Calculated properties

## Hf3Zr2N5 (space group C2/m), -2.4% uniaxial strain along [001]
LAK results
N(EF): 0.280 states/eV per atom